Computed values

potassium sodium oxide (KNaO) [Cmmm]; r2SCAN+rVV10 (remark: doubtful: it includes the strain energy of another functional's geometry); energy of mixing from K2O and Na2O in the P42/mnm structure 15.10 meV/atom